First-principles data

We ran PET-OMat-S (machine-learned potential) on Ta2NbMo3Co15Pt3 (space group No. 1) and found that its bulk modulus is 230 GPa. We ran PBEsol on Ba2YS3 (10-10) (space group No. 164) (14.4 Å thick layer) and found that its density of states within about 0.2 eV of the Fermi level is 0.325 states/eV per atom. When substitutional Li on the Ag site in Ag2CdSnS4 (space group No. 31) (substituted fraction x = 1/8) is calculated with PBEsol, the substitution energy is -2.06 eV. When the (110) surface of Ti3RuPd4 (space group P4/mmm) (4.5 Å film) is calculated with r²SCAN, the density of states within about 0.2 eV of the Fermi level is 0.741 states/eV per atom. We ran LDA on a thin (100)-oriented layer of Pt2Ag5 (~9 Å slab cut parallel to {310} of the cubic parent structure, with Hg occupying the outermost Ag sites) (remark: doubtful) and found that its density of states within about 0.2 eV of the Fermi level is 0.448 states/eV per atom. When a thin (110)-oriented layer of MnNi2Al3 (~8 Å thick) is calculated with HSEsol, the work function is 4.83 eV. We ran r²SCAN on neutral H at an interstitial site in MgTa3B8 (space group No. 191) (48-site supercell) and found that its largest shift of a host atom is 0.075 Å. When substitutional Cl on the O site in vanadium(IV) oxyfluoride (space group No. 14) (substituted fraction x = 1/8) is calculated with r²SCAN, the lattice constant a is 5.302 Å, the lattice constant b is 5.141 Å, the lattice constant c is 7.619 Å, the mean distance from the doped site to its nearest neighbour is 2.382 Å and the change in volume per atom is 5.284 %. We ran LDA on Au3Ge2 (100) (space group No. 2) (9.8 Å thick layer) (remark: doubtful: it includes the strain energy of another functional's geometry) and found that its surface energy is 0.98 J/m². We ran PBEsol+DMFT on a neutral Se-site vacancy (next to 4 Mg) in BaMg2MnSe4 (space group No. 11) (32-site supercell) and found that its largest lasting moment of a d shell in the paramagnet is 4.691 μB and its largest instantaneous moment of a d shell is 4.725 μB. In experiments on undoped MgGeP2 (sphalerite, F-43m), the band gap is 2.0 eV. We ran PBEsol on substitutional Si on the Mg site in chalcopyrite magnesium germanium diphosphide (substituted fraction x = 1/8) (remark: doubtful) and found that its computed widest gap near the Fermi level is 0.339 eV. When La3Bi2S (11-20) (space group No. 164) (6.7 Å thick layer) is calculated with PBEsol, the work function is 3.41 eV. When rutile chromium(IV) oxide (100) (4.4 Å thick layer) is calculated with PBEsol, the surface energy is 1.10 J/m². We ran SCAN+rVV10 on YSc4Hf (110) (space group No. 38) (8.3 Å thick layer) (remark: doubtful: it includes the strain energy of another functional's geometry) and found that its surface energy is 1.55 J/m². We ran HSE06 on a thin (100)-oriented layer of YRh2B2C (≈8 Å thick, Rh → Ir substitution at the outermost Rh sites) and found that its density of states within about 0.2 eV of the Fermi level is 0.230 states/eV per atom. We ran r²SCAN on K2SrZn2Se3S (space group No. 8) and found that its volume is 28.2 Å³ per atom. We ran r²SCAN on a neutral Sc-on-Pt antisite (4-fold site) in La2ScPt3Si4 (space group No. 115) (30-site supercell) and found that its density of states within about 0.4 eV of the Fermi level is 0.374 states/eV per atom. When Bi6SeS5Te3 (space group No. 8) is calculated with HSE06+D3, the computed band gap is 1.83 eV. When a neutral Y vacancy (site 2 of 2) in Y3Sc4N7 (space group R-3m) (42-atom cell, from the pure elements) is calculated with PBEsol (remark: doubtful: it relaxed to a cell whose proportions differ from the given one's by over 8%), the formation energy is 8.83 eV. When Ti2MoCu (110) (space group No. 123) (4.5 Å thick layer) is calculated with HSE06 (remark: doubtful: it includes the strain energy of another functional's geometry), the surface energy is 2.11 J/m². We ran BEEF-vdW on a neutral Ir-site vacancy (5-fold site) in La2Ir3PtSn4 (space group No. 115) (pure-element reservoirs, 30-atom supercell) (remark: doubtful: it includes the strain energy of another functional's geometry) and found that its formation energy is 0.58 eV. When substitutional Pb on the Al site in Al2B5N7 (space group No. 5) (substituted fraction x = 1/6) is calculated with WC, the net spin moment of the cell is 0.970 μB and the largest spin moment on one atom is 0.198 μB. We ran HSE06 on La3ScZn4 (110) (space group No. 123) (9.8 Å thick layer) (remark: doubtful: it includes the strain energy of another functional's geometry) and found that its surface energy is 0.84 J/m². When Co5Cu3Al2 (space group No. 6) is calculated with PBEsol, the formation energy is 0.06 eV per atom.